Relaxed structures from a DFT study of a Ga vacancy near the interface of Al2SiO5 on GaN(0001)

They can include metastable forms and reference structures, such as a clean host or a free molecule. Learned potentials proposed many of the starting structures, and made any amorphous part.

A periodic cell (Al30Ga74H4N75O76Si15, charge +1), relaxed in r2SCAN:
274
Lattice="11.4785 0 0 -0.4415 11.47 0 0.5053 -0.5656 23.5528" pbc="T T T"
N 3.597 0.927 0.035
N 7.25 8.616 0.049
N 1.004 10.139 0.04
N 0.477 1.668 0.058
N 2.705 3.968 0.09
N 8.088 5.558 0.085
N 10.293 7.851 0.067
N 9.393 10.878 0.079
Ga 8.469 0.73 0.493
Ga 5.394 1.495 0.499
Ga 7.583 3.738 0.547
Ga 3.649 7.541 0.53
Ga 10.695 3.007 0.644
Ga 4.517 4.519 0.58
Ga 1.428 5.299 0.631
Ga 9.89 6.01 0.609
Ga 6.712 6.835 0.621
Ga 5.857 9.84 0.556
Ga 2.828 10.555 0.582
Ga 2.251 2.196 0.685
Ga 0.595 8.336 0.655
Ga 8.951 9.087 0.72
Ga -0.319 11.384 0.713
N 8.485 0.693 2.483
N 5.408 1.449 2.487
N 7.611 3.744 2.522
N 3.629 7.566 2.533
N 5.859 9.886 2.528
N 2.304 2.197 2.618
N 10.703 2.983 2.598
N 4.523 4.504 2.56
N 1.443 5.298 2.591
N 9.844 6.042 2.575
N 6.743 6.817 2.583
N 0.579 8.332 2.594
N 8.967 9.105 2.64
N 2.769 10.617 2.553
N -0.33 11.382 2.636
Ga 6.73 0.19 3.159
Ga 3.653 0.923 3.181
Ga 0.539 1.704 3.244
Ga 8.924 2.472 3.168
Ga 5.845 3.233 3.153
Ga 2.764 4 3.189
Ga 11.159 4.769 3.212
Ga 8.064 5.53 3.172
Ga 4.963 6.3 3.151
Ga 1.903 7.065 3.233
Ga 10.291 7.819 3.228
Ga 7.173 8.604 3.191
Ga 4.094 9.342 3.169
Ga 1.017 10.115 3.229
Ga 9.365 10.904 3.217
N 6.736 0.19 5.13
N 8.938 2.472 5.137
N 5.843 3.237 5.132
N 8.071 5.526 5.142
N 4.974 6.309 5.115
N 7.179 8.611 5.148
N 4.09 9.35 5.144
N 3.639 0.924 5.15
N 0.55 1.7 5.199
N 2.767 3.991 5.167
N 11.169 4.76 5.168
N 1.898 7.06 5.193
N 10.29 7.829 5.183
N 1.001 10.118 5.185
N 9.38 10.901 5.168
Ga 5.397 1.448 5.742
Ga 7.614 3.743 5.745
Ga 4.534 4.548 5.737
Ga 6.735 6.818 5.739
Ga 11.588 -0.09 5.821
Ga 8.499 0.697 5.787
Ga 2.324 2.203 5.789
Ga 10.7 2.983 5.789
Ga 1.452 5.273 5.792
Ga 9.842 6.036 5.772
Ga 3.676 7.568 5.8
Ga 0.579 8.338 5.826
Ga 8.947 9.108 5.781
Ga 5.846 9.873 5.777
Ga 2.768 10.609 5.806
N 8.504 0.704 7.743
N 5.368 1.462 7.714
N 10.697 2.986 7.75
N 7.584 3.736 7.738
N 4.542 4.588 7.723
N 9.865 6.021 7.723
N 6.761 6.833 7.679
N 8.964 9.108 7.738
N 5.839 9.889 7.74
N 11.583 -0.093 7.791
N 2.321 2.198 7.78
N 1.479 5.259 7.77
N 3.693 7.557 7.76
N 0.602 8.336 7.79
N 2.757 10.598 7.777
Ga 5.79 3.251 8.206
Ga 6.726 0.214 8.329
Ga 2.816 3.989 8.296
Ga 8.072 5.551 8.281
Ga 10.292 7.819 8.344
Ga 7.189 8.614 8.343
Ga 3.635 0.892 8.398
Ga 0.521 1.699 8.385
Ga 8.933 2.486 8.383
Ga 11.189 4.755 8.38
Ga 1.94 7.049 8.395
Ga 4.091 9.329 8.42
Ga 9.36 10.881 8.419
Ga 5.044 6.356 8.505
Ga 0.995 10.128 8.463
N 8.036 5.575 10.201
N 6.685 0.304 10.252
N 0.489 1.71 10.349
N 8.871 2.556 10.346
N 5.365 3.383 10.331
N 11.27 4.75 10.339
N 1.978 7.019 10.34
N 10.307 7.792 10.274
N 7.153 8.609 10.285
N 3.597 0.818 10.371
N 3.075 3.914 10.379
N 4.091 9.294 10.385
N 9.289 10.886 10.396
N 0.956 10.144 10.474
N 4.419 4.224 10.67
Ga 6.549 6.787 10.745
Ga 9.836 6.029 10.843
Ga 2.293 2.107 10.895
Ga 7.502 3.884 10.869
Ga 0.57 8.289 10.928
Ga 5.866 9.912 10.893
Ga 8.422 0.749 10.971
Ga 5.296 1.362 11.004
Ga 10.677 3.025 10.997
Ga 1.572 5.278 11.039
Ga 8.915 9.017 10.998
Ga 11.469 -0.071 11.053
Ga 2.77 10.523 11.144
Ga 3.637 7.585 11.184
O 6.749 6.426 12.538
H 9.116 8.7 12.474
O 5.991 10.474 12.578
O 2.165 2.045 12.723
O 7.481 3.848 12.687
O 9.756 5.662 12.672
O 0.91 8.181 12.712
O 8.321 1.115 12.832
O 5.413 1.841 12.779
O 11.046 0.366 12.893
O 11.063 3.161 12.891
O 1.208 5.432 12.899
O 3.6 7.066 12.914
O 3.281 10.32 12.89
O 3.933 4.052 13.121
Al 7.065 2.271 13.418
Al 0.566 1.768 13.526
Al 11.112 4.843 13.49
Al 8.127 5.459 13.479
Al 3.792 2.301 13.655
Al 9.46 0.175 13.872
Al 2.239 6.548 13.886
O 8.106 10.073 13.972
Al 6.222 7.037 14.146
Si 6.411 10.093 14.061
Si 0.532 8.765 14.164
O 1.285 10.169 14.431
Si 2.83 10.757 14.37
O 8.014 7.036 14.511
O 5.844 8.656 14.487
O 10.474 8.748 14.505
O 3.423 0.857 14.572
Si 4.274 4.664 14.563
O 8.751 4.49 14.827
O 5.567 5.56 14.798
Al 8.787 8.596 14.817
O 7.061 2.406 15.088
O 1.192 7.506 15.057
O 6.459 -0.298 15.164
O 0.771 1.74 15.195
O 2.985 5.495 15.226
O 4.121 3.184 15.327
O 11.173 5.261 15.26
O 9.698 0.753 15.441
O 3.52 10.269 15.838
Si 9.73 4.763 16.013
Al 0.09 6.762 16.42
O 8.547 9.206 16.381
Al 1.069 0.855 16.589
Si 6.65 2.437 16.595
Al 5.598 -0.392 16.66
O 10.082 3.38 16.843
O 5.319 1.485 16.914
Al 3.65 2.401 16.902
O 9.641 6.121 16.933
O 0.744 10.6 16.874
Al 9.486 1.359 16.993
O 1.753 3.506 17.039
Al 2.758 5.034 17.065
O 6.558 3.895 17.23
O 2.688 0.973 17.33
O 1.43 6.191 17.449
O 11.131 8.167 17.36
Al 2.636 10.626 17.395
O 7.787 1.634 17.528
Al 11.673 3.256 17.724
O 6.68 6.795 17.744
O 3.868 6.608 17.752
Si 8.122 9.696 17.807
O 6.509 10.132 17.754
O 11.281 1.399 17.88
O 3.974 3.883 17.899
Si 0.36 9.433 17.955
O 9.358 -0.289 18.195
Al 8.404 6.74 18.223
O 1.991 9.056 18.192
O 4.187 10.777 18.218
Al 2.38 7.336 18.474
Al 5.571 4.097 18.645
Si 5.306 6.91 18.559
O 8.436 8.453 18.808
Al 10.725 0.143 19.248
O 11.287 4.122 19.177
Al 5.436 10.077 19.229
O 11.216 10.187 19.205
O 8.797 5.32 19.278
O 4.962 8.315 19.322
Al 7.54 1.723 19.384
O 9.15 2.553 19.476
O 5.403 5.601 19.59
O 6.213 2.819 19.662
Si 9.734 4.107 19.685
O 7.095 0.073 19.947
O 2.063 6.973 20.082
O 10.676 0.898 20.9
O 5.355 10.044 21.097
O 1.744 -0.371 21.296
O 1.414 2.571 21.306
O 10.106 3.822 21.311
O 2.332 4.728 21.316
O 9.392 7.313 21.3
O 8.051 9.872 21.345
O 7.658 1.937 21.364
O 4.615 2.605 21.429
O 6.368 7.501 21.359
O 2.941 9.054 21.365
Al 9.432 2.14 21.535
Si 6.248 2.924 21.526
O 6.712 4.467 21.52
Al 5.691 5.874 21.518
O 0.265 6.015 21.474
Si 2.441 6.353 21.511
O 4.067 6.68 21.519
Al 4.622 8.441 21.512
O 0.24 8.648 21.455
Si 6.764 10.82 21.478
Al 0.457 4.234 21.569
Al 0.829 0.991 21.75
Al 7.94 8.154 21.696
Al 3.052 3.204 21.791
Si 1.527 9.594 21.812
Si 10.878 7.317 21.857
H 4.055 0.366 22.567
H 8.558 5.002 22.616
H 9.903 10.234 22.612
N 7.188 -0.339 23.262
N 9.476 1.937 23.435
N 6.323 2.692 23.433
N 2.324 6.523 23.378
N 11.703 4.171 23.52
N 5.489 5.719 23.542
N 4.641 8.741 23.493

A periodic cell (Al30Ga74H4N75O76Si15, charge +1), relaxed in r2SCAN:
274
Lattice="11.4785 0 0 -0.4415 11.47 0 0.5053 -0.5656 23.5528" pbc="T T T"
N 3.582 0.918 0.023
N 0.99 10.134 0.035
N 0.461 1.661 0.055
N 2.687 3.964 0.075
N 8.066 5.553 0.085
N 10.278 7.847 0.061
N 7.234 8.608 0.052
N 9.377 10.868 0.078
Ga 8.452 0.718 0.496
Ga 5.378 1.485 0.491
Ga 7.566 3.731 0.542
Ga 3.631 7.533 0.526
Ga 10.68 3.008 0.631
Ga 4.498 4.513 0.571
Ga 1.403 5.295 0.606
Ga 9.876 6.001 0.591
Ga 6.691 6.828 0.622
Ga 0.58 8.33 0.648
Ga 5.841 9.832 0.559
Ga 2.812 10.548 0.58
Ga 2.237 2.188 0.668
Ga 8.935 9.078 0.722
Ga -0.336 11.376 0.709
N 8.464 0.681 2.481
N 5.389 1.437 2.476
N 7.593 3.737 2.512
N 4.5 4.493 2.55
N 3.609 7.558 2.532
N 5.837 9.875 2.531
N 2.283 2.182 2.598
N 10.682 2.978 2.583
N 1.415 5.296 2.566
N 9.824 6.038 2.559
N 6.716 6.809 2.583
N 0.558 8.329 2.588
N 8.942 9.094 2.641
N 2.751 10.609 2.552
N -0.353 11.37 2.631
Ga 5.828 3.221 3.136
Ga 6.708 0.18 3.16
Ga 3.635 0.916 3.175
Ga 0.516 1.695 3.227
Ga 8.905 2.461 3.157
Ga 2.729 3.99 3.154
Ga 11.135 4.764 3.196
Ga 8.046 5.524 3.156
Ga 4.939 6.287 3.151
Ga 1.879 7.057 3.223
Ga 10.271 7.812 3.223
Ga 7.149 8.594 3.194
Ga 4.072 9.334 3.171
Ga 0.998 10.11 3.229
Ga 9.343 10.893 3.216
N 6.711 0.174 5.129
N 3.621 0.922 5.144
N 8.916 2.456 5.121
N 5.83 3.222 5.106
N 2.707 3.975 5.118
N 8.052 5.525 5.12
N 4.942 6.282 5.125
N 0.518 1.686 5.18
N 11.136 4.756 5.152
N 1.87 7.055 5.185
N 10.268 7.829 5.181
N 7.147 8.596 5.155
N 4.063 9.34 5.151
N 0.983 10.115 5.188
N 9.351 10.886 5.167
Ga 5.382 1.445 5.747
Ga 7.601 3.742 5.726
Ga 4.475 4.488 5.679
Ga 6.716 6.796 5.728
Ga 11.558 -0.097 5.813
Ga 8.471 0.686 5.783
Ga 2.29 2.194 5.765
Ga 10.676 2.975 5.77
Ga 1.419 5.266 5.773
Ga 9.817 6.035 5.761
Ga 3.643 7.557 5.792
Ga 0.557 8.335 5.826
Ga 8.916 9.097 5.784
Ga 5.819 9.864 5.786
Ga 2.75 10.613 5.813
N 4.426 4.459 7.637
N 8.475 0.688 7.743
N 5.367 1.468 7.707
N 2.268 2.176 7.749
N 10.678 2.981 7.727
N 7.601 3.752 7.691
N 1.424 5.269 7.749
N 9.837 6.038 7.71
N 6.717 6.789 7.689
N 8.912 9.089 7.747
N 11.542 -0.106 7.782
N 3.675 7.523 7.774
N 0.586 8.342 7.794
N 5.806 9.875 7.756
N 2.751 10.613 7.791
Ga 5.808 3.268 8.219
Ga 6.694 0.21 8.345
Ga 2.698 3.959 8.321
Ga 8.067 5.544 8.301
Ga 4.978 6.184 8.267
Ga 10.269 7.826 8.339
Ga 7.13 8.577 8.344
Ga 3.627 0.934 8.395
Ga 0.484 1.685 8.382
Ga 8.918 2.476 8.351
Ga 11.138 4.755 8.365
Ga 1.91 7.038 8.409
Ga 4.059 9.31 8.433
Ga 0.98 10.147 8.449
Ga 9.326 10.865 8.419
N 5.759 3.468 10.176
N 8.119 5.59 10.24
N 5.228 5.741 10.2
N 6.645 0.314 10.277
N 0.472 1.71 10.333
N 8.925 2.499 10.32
N 11.183 4.763 10.319
N 10.285 7.836 10.275
N 7.071 8.583 10.291
N 3.602 1.05 10.362
N 1.928 6.995 10.357
N 4.022 9.323 10.404
N 9.27 10.866 10.409
N 0.965 10.199 10.451
Ga 2.238 2.414 10.842
N 5.43 4.643 10.824
Ga 7.713 3.854 10.899
Ga 9.88 6.069 10.877
Ga 0.539 8.34 10.893
Ga 5.798 9.937 10.912
Ga 11.468 -0.042 11.045
Ga 8.401 0.726 10.978
Ga 5.347 1.581 10.97
Ga 10.69 3.013 10.982
Ga 1.508 5.185 10.988
Ga 6.795 6.817 10.966
Ga 8.878 9.032 11.001
Ga 2.759 10.716 11.108
Ga 3.371 7.786 11.376
H 8.925 8.569 12.455
O 6.021 10.369 12.614
O 2.181 2.081 12.675
O 7.612 3.846 12.715
O 9.803 5.702 12.717
O 6.857 6.441 12.717
O 0.965 8.265 12.655
O 8.331 1.102 12.835
O 5.444 1.906 12.787
O 3.282 10.374 12.838
O 11.072 0.38 12.893
O 11.074 3.167 12.879
O 1.206 5.44 12.884
O 3.577 7.13 13.012
O 3.908 4.111 13.134
Al 7.1 2.286 13.426
Al 0.604 1.785 13.507
Al 11.138 4.835 13.511
Al 3.798 2.338 13.614
Al 8.211 5.454 13.556
Al 9.498 0.198 13.886
Al 2.249 6.473 13.93
O 8.168 10.084 13.985
Si 0.582 8.777 14.13
Si 6.48 10.08 14.099
Al 6.339 7.031 14.34
Si 2.867 10.789 14.344
O 10.517 8.792 14.424
O 3.433 0.889 14.534
O 1.349 10.158 14.45
Si 4.295 4.665 14.587
O 5.95 8.657 14.621
O 8.125 7.027 14.666
O 8.806 4.47 14.891
O 5.575 5.565 14.875
Al 8.864 8.625 14.851
O 1.189 7.486 15.015
O 7.121 2.423 15.095
O 6.524 -0.272 15.16
O 0.81 1.772 15.178
O 4.174 3.174 15.316
O 11.216 5.25 15.284
O 2.989 5.461 15.268
O 9.736 0.79 15.452
O 3.578 10.31 15.808
Si 9.792 4.763 16.067
Al 0.12 6.772 16.417
O 8.645 9.285 16.395
Al 5.654 -0.398 16.649
Al 1.127 0.939 16.6
Si 6.717 2.447 16.599
O 5.393 1.481 16.913
Al 3.771 2.383 16.887
O 10.115 3.401 16.934
O 0.791 10.671 16.876
Al 9.532 1.358 17.02
O 9.709 6.127 16.978
O 1.715 3.534 17.11
Al 2.754 5.019 17.097
O 6.599 3.899 17.241
O 2.757 1.009 17.316
O 11.169 8.222 17.282
Al 2.677 10.654 17.363
O 7.835 1.641 17.541
O 1.447 6.217 17.457
O 6.702 6.803 17.729
O 6.548 10.129 17.749
Al 11.679 3.272 17.843
O 3.885 6.602 17.755
Si 8.164 9.715 17.82
O 11.32 1.413 17.92
O 4.005 3.872 17.884
Si 0.4 9.469 17.913
O 2.026 9.076 18.149
O 9.383 -0.268 18.229
Al 8.425 6.745 18.227
O 4.224 10.78 18.197
Si 5.326 6.911 18.548
Al 2.409 7.36 18.468
Al 5.595 4.097 18.645
O 8.464 8.455 18.802
Al 5.457 10.075 19.221
O 11.246 10.179 19.185
Al 10.763 0.137 19.266
O 11.295 4.123 19.316
O 8.786 5.323 19.287
O 4.978 8.317 19.302
Al 7.547 1.71 19.392
O 9.149 2.557 19.508
O 5.426 5.603 19.58
O 6.217 2.806 19.657
Si 9.7 4.113 19.74
O 7.097 0.058 19.941
O 2.055 6.992 20.07
O 10.674 0.895 20.911
O 5.349 10.038 21.092
O 1.736 -0.371 21.291
O 1.406 2.564 21.289
O 2.32 4.728 21.285
O 9.379 7.307 21.298
O 8.042 9.863 21.346
O 7.64 1.915 21.369
O 4.601 2.606 21.414
O 10.042 3.834 21.364
O 6.357 7.497 21.359
O 2.932 9.056 21.362
Al 9.415 2.13 21.548
Si 6.234 2.914 21.523
Al 0.434 4.233 21.506
O 6.7 4.457 21.515
Al 5.68 5.869 21.515
O 0.263 6.025 21.465
Si 2.424 6.353 21.494
O 4.056 6.676 21.502
Al 4.611 8.439 21.516
O 0.223 8.654 21.451
Si 6.756 10.812 21.48
Al 7.928 8.146 21.704
Al 0.825 0.99 21.754
Al 3.038 3.206 21.776
Si 1.516 9.593 21.807
Si 10.867 7.32 21.853
H 4.042 0.349 22.555
H 8.534 4.994 22.618
H 9.885 10.225 22.612
N 7.175 -0.349 23.262
N 9.457 1.924 23.441
N 6.305 2.684 23.426
N 2.31 6.521 23.364
N 11.687 4.166 23.489
N 5.472 5.713 23.534
N 4.626 8.734 23.493

A periodic cell (Al30Ga74H4N75O76Si15, charge +2, net moment 1 μB), relaxed in r2SCAN:
274
Lattice="11.4785 0 0 -0.4415 11.47 0 0.5053 -0.5656 23.5528" pbc="T T T"
N 3.588 0.926 0.023
N 0.994 10.141 0.035
N 0.469 1.668 0.056
N 2.698 3.97 0.083
N 8.078 5.561 0.09
N 10.283 7.851 0.064
N 7.242 8.615 0.055
N 9.383 10.877 0.08
Ga 8.458 0.726 0.495
Ga 5.385 1.489 0.488
Ga 7.578 3.738 0.539
Ga 3.639 7.539 0.527
Ga 10.688 3.01 0.636
Ga 4.508 4.518 0.575
Ga 1.413 5.299 0.611
Ga 9.885 6.009 0.598
Ga 6.704 6.837 0.624
Ga 0.583 8.34 0.645
Ga 5.849 9.842 0.552
Ga 2.816 10.558 0.572
Ga 2.244 2.195 0.671
Ga 8.945 9.087 0.72
Ga -0.328 11.385 0.71
N 8.475 0.7 2.485
N 5.398 1.45 2.475
N 7.608 3.752 2.514
N 3.618 7.575 2.539
N 5.85 9.894 2.527
N 2.756 10.629 2.547
N 2.292 2.2 2.604
N 10.694 2.994 2.593
N 4.512 4.51 2.563
N 1.426 5.309 2.571
N 9.836 6.052 2.571
N 6.732 6.824 2.595
N 0.563 8.346 2.587
N 8.955 9.113 2.644
N -0.342 11.39 2.635
Ga 5.845 3.231 3.125
Ga 4.951 6.308 3.142
Ga 4.082 9.361 3.15
Ga 6.721 0.199 3.155
Ga 3.643 0.935 3.172
Ga 0.528 1.714 3.233
Ga 8.918 2.479 3.162
Ga 2.738 4.006 3.157
Ga 11.149 4.779 3.204
Ga 8.061 5.534 3.158
Ga 1.88 7.074 3.209
Ga 10.28 7.828 3.224
Ga 7.163 8.617 3.184
Ga 1.006 10.127 3.224
Ga 9.355 10.914 3.213
N 6.728 0.202 5.129
N 3.63 0.949 5.144
N 8.931 2.489 5.134
N 5.852 3.235 5.097
N 2.728 4.005 5.13
N 8.069 5.539 5.137
N 4.958 6.322 5.144
N 4.077 9.384 5.131
N 0.535 1.718 5.19
N 11.16 4.781 5.167
N 1.867 7.082 5.171
N 10.275 7.848 5.189
N 7.165 8.629 5.155
N 0.99 10.138 5.187
N 9.366 10.917 5.169
Ga 4.508 4.5 5.64
Ga 5.392 1.463 5.741
Ga 7.607 3.756 5.742
Ga 6.754 6.832 5.689
Ga 3.624 7.616 5.728
Ga 11.574 -0.065 5.809
Ga 8.488 0.718 5.783
Ga 2.306 2.223 5.777
Ga 10.692 3.003 5.783
Ga 1.441 5.299 5.789
Ga 9.838 6.051 5.771
Ga 0.563 8.36 5.826
Ga 8.937 9.131 5.776
Ga 5.83 9.897 5.773
Ga 2.755 10.642 5.802
N 4.506 4.521 7.61
N 8.493 0.732 7.747
N 5.371 1.485 7.703
N 10.695 3.022 7.749
N 7.588 3.772 7.725
N 9.851 6.05 7.731
N 6.742 6.835 7.708
N 3.651 7.6 7.731
N 8.931 9.128 7.745
N 5.817 9.91 7.745
N 11.562 -0.058 7.783
N 2.306 2.231 7.765
N 1.474 5.319 7.768
N 0.589 8.367 7.799
N 2.752 10.63 7.781
Ga 4.965 6.296 7.962
Ga 6.714 0.243 8.335
Ga 5.802 3.271 8.26
Ga 2.785 4.023 8.314
Ga 8.077 5.558 8.3
Ga 10.273 7.848 8.331
Ga 7.15 8.64 8.326
Ga 3.632 0.942 8.379
Ga 0.518 1.734 8.381
Ga 8.931 2.519 8.379
Ga 11.195 4.788 8.379
Ga 4.075 9.353 8.436
Ga 0.979 10.172 8.437
Ga 9.348 10.912 8.405
Ga 1.926 7.093 8.454
N 5.505 3.424 10.238
N 8.089 5.6 10.242
N 6.68 0.341 10.266
N 0.508 1.773 10.343
N 8.873 2.603 10.345
N 3.087 4.024 10.315
N 11.32 4.795 10.347
N 10.265 7.835 10.269
N 7.1 8.67 10.274
N 3.612 0.939 10.366
N 1.981 7.143 10.411
N 4.062 9.345 10.389
N 0.943 10.216 10.444
N 9.294 10.926 10.402
N 4.494 4.423 10.498
Ga 5.331 1.545 10.948
Ga 2.316 2.256 10.895
Ga 7.452 3.896 10.877
Ga 9.927 6.042 10.874
Ga 0.514 8.366 10.882
Ga 5.806 9.998 10.911
Ga 11.487 0.005 11.043
Ga 8.421 0.799 10.969
Ga 10.686 3.067 10.995
Ga 7.066 6.977 11.03
Ga 8.933 9.106 10.983
Ga 1.646 5.359 11.055
Ga 2.756 10.672 11.051
Ga 3.274 8.068 11.659
H 8.865 8.524 12.406
O 6.713 6.371 12.647
O 5.909 10.405 12.636
O 2.163 2.101 12.714
O 7.52 3.845 12.705
O 9.773 5.666 12.703
O 0.876 8.202 12.654
O 8.334 1.096 12.836
O 5.458 1.853 12.764
O 3.163 9.955 12.772
O 11.068 0.372 12.89
O 11.055 3.157 12.894
O 1.234 5.409 12.923
O 3.572 7.076 13.111
O 3.969 4.038 13.154
Al 7.085 2.261 13.423
Al 0.587 1.778 13.521
Al 11.133 4.825 13.509
Al 3.819 2.251 13.61
Al 8.166 5.392 13.551
Al 9.486 0.168 13.876
O 8.134 10.049 13.94
Al 2.26 6.398 14.025
Si 0.515 8.692 14.14
Si 6.444 10.064 14.089
O 3.518 0.662 14.264
Al 6.239 6.975 14.299
Si 2.844 10.579 14.287
O 10.452 8.686 14.441
O 1.286 10.077 14.441
Si 4.298 4.561 14.623
O 8.04 6.973 14.576
O 5.919 8.62 14.56
Al 8.787 8.566 14.828
O 8.794 4.418 14.871
O 5.572 5.483 14.891
O 1.157 7.428 15.038
O 7.085 2.377 15.093
O 6.522 -0.319 15.189
O 0.851 1.728 15.18
O 4.117 3.045 15.32
O 11.204 5.202 15.284
O 3 5.366 15.317
O 9.75 0.736 15.447
O 3.543 10.19 15.773
Si 9.775 4.704 16.054
Al 0.079 6.717 16.449
O 8.561 9.22 16.37
Al 1.096 0.855 16.59
Si 6.699 2.404 16.606
Al 5.204 11.04 16.668
O 5.374 1.444 16.939
Al 3.723 2.352 16.944
O 10.117 3.342 16.907
O 0.75 10.593 16.865
Al 9.523 1.305 17.016
O 9.677 6.078 16.953
Al 2.754 4.976 17.144
O 2.749 0.92 17.245
O 1.754 3.456 17.152
O 6.6 3.863 17.235
O 11.128 8.162 17.32
Al 2.653 10.567 17.323
O 7.829 1.604 17.539
O 1.428 6.161 17.47
O 6.681 6.772 17.726
Al 11.68 3.215 17.83
O 3.866 6.566 17.773
Si 8.14 9.673 17.811
O 6.529 10.106 17.763
O 11.313 1.361 17.913
O 4.022 3.847 17.9
Si 0.369 9.414 17.932
O 1.999 9.022 18.145
O 9.383 -0.318 18.207
Al 8.406 6.71 18.225
O 4.193 10.72 18.174
Al 2.385 7.317 18.479
Al 5.617 4.086 18.649
Si 5.313 6.889 18.559
O 8.454 8.42 18.793
Al 5.434 10.054 19.226
O 11.235 10.141 19.201
Al 10.748 0.096 19.274
O 11.288 4.106 19.271
O 8.781 5.297 19.283
O 4.968 8.295 19.311
Al 7.548 1.698 19.394
O 9.151 2.535 19.503
O 5.426 5.586 19.592
O 6.227 2.8 19.666
Si 9.709 4.092 19.728
O 7.085 0.053 19.936
O 2.051 6.979 20.087
O 10.674 0.876 20.91
O 5.347 10.031 21.092
O 1.739 -0.375 21.287
O 1.41 2.563 21.294
O 2.322 4.726 21.302
O 9.38 7.307 21.299
O 8.043 9.864 21.338
O 7.646 1.903 21.375
O 4.609 2.602 21.421
O 10.062 3.817 21.351
O 6.361 7.495 21.365
O 2.935 9.047 21.366
Al 9.421 2.119 21.546
Si 6.243 2.91 21.529
Al 0.44 4.229 21.531
O 6.711 4.454 21.525
Al 5.691 5.865 21.522
O 0.25 6.013 21.47
Si 2.434 6.349 21.509
O 4.064 6.668 21.513
Al 4.614 8.432 21.521
O 0.229 8.646 21.456
Si 6.755 10.812 21.474
Al 7.932 8.148 21.703
Al 0.829 0.987 21.751
Al 3.045 3.203 21.782
Si 1.519 9.59 21.806
Si 10.867 7.315 21.853
H 4.048 0.364 22.554
H 8.548 5.006 22.622
H 9.893 10.234 22.614
N 7.179 -0.347 23.259
N 9.466 1.929 23.442
N 6.315 2.688 23.434
N 2.315 6.525 23.373
N 11.693 4.169 23.503
N 5.483 5.718 23.546
N 4.631 8.739 23.497
